| compound | space group | case | method | remark | result |
|---|---|---|---|---|---|
| CrF6 | R-3 | biaxial ε_∥ = +1.5%, (11-20) plane | rev-vdW-DF2 | doubtful: two programs disagree under rev-vdW-DF2 | atomic volume 13.0 Å3/atom |
| C6H8Cl6Cu2N4 | P-1 | - | HSE06+D3(BJ) | not the ground state | largest single-site spin moment (m_max) 0.637 μ_B |